[PET-OMat-S (machine-learned potential)] GeSb2S2Te2 (No. 160) (remark: doubtful: it includes the strain energy of another functional's geometry): formation energy = -0.15 eV per atom
[GGA-PBE] SnO2 (No. 152): a-axis lattice constant = 5.482 Å, c lattice constant = 6.383 Å, theoretical density = 4.520 g/cc, mean nearest-neighbour distance = 1.968 Å, average bond length from Sn to its 4 closest atoms = 1.972 Å [measured: SnO2 (P42/mnm): density 7 g/cm³ (288 to 298 K)]